First-principles data

Q: What does r2SCAN on HSE06 geometries give for a substitutional N impurity at the O site complexed with a substitutional Mg impurity at the Hf site in ferroelectric orthorhombic HfO₂ (charge +2, spin 1/2, on the O site with 3 Hf at a mean 2.10 Å, about C1 symmetry, nucleus: O with 4 Hf at 2.12 to 2.28 Å, 2.55 Å from the atom with the most spin) (remark: the electron may be partly the host's own; in a test radical the isotropic part was over 25% off the all-electron value)?
A: The ¹⁷O isotropic hyperfine coupling constant is -5.33 MHz and the ¹⁷O dipolar hyperfine coupling T (A∥ = a_iso + 2T) is -3.02 MHz.